Simulation summary

Formula, Space group, Case, Method, Energy difference ΔE with respect to the unstrained lattice [meV per atom], Average of the two in-plane principal stresses (tension taken as positive) [GPa]
cubic Rb2InCuCl6, #225, "+2.4% (001) biaxial strain, out-of-plane dimension fixed", r2SCAN meta-GGA, 4.686, 1.084
orthorhombic Mn2Fe3, #69, under biaxial strain of -3.6% in the (001) plane, MEAM (force field), 34.61, -13.84